Ba replacing Mg in ZnMgO₂ [Pmc2₁] (ordered alloy) was studied in DFT-r2SCAN, where its shortest Ba–O bond length, q = +1 equals 2.39 angstrom, its barium displacement from the lattice site in the +1 charge state equals 0.17 angstrom, its shortest Ba–O bond length, q = 0 equals 2.44 angstrom and its barium displacement from the lattice site in the 0 charge state equals 0.15 angstrom.

Ba replacing Zr in ZrHfO₄ [P1̄] (ordered alloy) was studied in DFT-HSE06, where its shortest Ba–O bond length, q = +4 equals 2.42 angstrom, its barium displacement from the lattice site in the +4 charge state equals 0.41 angstrom, its shortest Ba–O bond length, q = 0 equals 2.36 angstrom, its barium displacement from the lattice site in the 0 charge state equals 0.60 angstrom, its shortest Ba–O bond length, q = -2 equals 2.35 angstrom and its barium displacement from the lattice site in the -2 charge state equals 0.23 angstrom.